{"formula": "the gas-phase dissociation Rh(NH3)⁺ → Rh⁺ + NH3", "xc": "ωB97M-V//ωB97X-D3(BJ)", "remark": "not checked against measurements; an atom's spin-orbit lowering may be too small", "0 K dissociation energy [eV]": 2.15}
{"formula": "removal of a neutral NH₂ fragment from ZrCl₂(NH₂)⁺ in vacuum to leave ZrCl₂⁺", "xc": "ωB97M-V//ωB97X-D3(BJ)", "remark": "not checked against measurements", "0 K dissociation energy [eV]": 4.61}
{"formula": "TiH⁻ formation by gas-phase elimination of atomic H from TiH₂⁻", "xc": "ωB97M-V//ωB97X-D3(BJ)", "remark": "not checked against measurements; a ground state's spin is unsure", "0 K dissociation energy [eV]": 2.62}
{"formula": "Br loss from AsCl₂Br⁺ to give AsCl₂⁺ in the gas phase", "xc": "ωB97M-V//ωB97X-D3(BJ)", "remark": "not checked against measurements", "0 K dissociation energy [eV]": 0.95}
{"formula": "O⁺ loss from the rearranged gas-phase OCH₂CF₃⁺ ion to give CF₃CH₂", "case": "parent molecule: 2,2,2-trifluoroethoxyl radical", "xc": "ωB97M-V//ωB97X-D3(BJ)", "remark": "not checked against measurements; unsure, as CCSD(T) disagrees", "0 K dissociation energy [eV]": 9.95}
{"formula": "CO⁺ formation by elimination of neutral CoF(CO)₂ from gas-phase CoF(CO)₃⁺", "xc": "ωB97M-V//ωB97X-D3(BJ)", "remark": "not checked against measurements; a ground state's spin is unsure", "0 K dissociation energy [eV]": 7.01}
{"formula": "PI⁻ formation by gas-phase elimination of atomic I from PI₂⁻", "xc": "ωB97M-V//ωB97X-D3(BJ)", "remark": "not checked against measurements", "0 K dissociation energy [eV]": 2.61}
{"formula": "gas-phase dissociation (COF)2⁻ → OCFCO⁻ (as loosely held pieces) + F", "case": "parent molecule: oxalyl fluoride", "xc": "ωB97M-V//ωB97X-D3(BJ)", "remark": "not checked against measurements", "0 K dissociation energy [eV]": 4.01}
{"formula": "MoFCl₄⁻ formation by gas-phase elimination of atomic Cl from MoFCl₅⁻", "xc": "ωB97M-V//ωB97X-D3(BJ)", "remark": "not checked against measurements; far from the other functionals", "0 K dissociation energy [eV]": 1.91}
{"formula": "reaction CH₂I⁺(g) → CH₂(g) + I⁺(g)", "xc": "ωB97M-V//ωB97X-D3(BJ)", "remark": "not checked against measurements", "0 K dissociation energy [eV]": 4.70}
{"formula": "gas-phase dissociation Si(OMe)3(OPh)⁺ → Si(OMe)2(OPh)⁺ + OCH3", "xc": "ωB97M-V//ωB97X-D3(BJ)", "remark": "not checked against measurements", "0 K dissociation energy [eV]": 3.52}
{"formula": "AlBr₂⁻ formation by gas-phase elimination of atomic Cl from AlClBr₂⁻", "xc": "ωB97M-V//ωB97X-D3(BJ)", "remark": "not checked against measurements", "0 K dissociation energy [eV]": 3.74}
{"formula": "gas-phase dissociation MoCl5(AsH3)⁺ (in loosely held pieces) → MoCl4(AsH3) + Cl⁺", "xc": "ωB97M-V//ωB97X-D3(BJ)", "remark": "not checked against measurements", "0 K dissociation energy [eV]": 6.67}
{"formula": "NH₂⁺ formation by elimination of neutral InCl(NH₂) from gas-phase InCl(NH₂)₂⁺", "xc": "ωB97M-V//ωB97X-D3(BJ)", "remark": "not checked against measurements", "0 K dissociation energy [eV]": 5.21}
{"formula": "reaction (COF)₂⁺(g) → CFCFO(g) + O⁺(g)", "case": "parent molecule: oxalyl fluoride", "xc": "ωB97M-V//ωB97X-D3(BJ)", "remark": "not checked against measurements; a ground state's spin is unsure", "0 K dissociation energy [eV]": 9.44}
{"formula": "removal of a neutral H₂O fragment from AlH(OH₂)⁺ in vacuum to leave AlH⁺", "xc": "ωB97M-V//ωB97X-D3(BJ)", "remark": "not checked against measurements", "0 K dissociation energy [eV]": 1.69}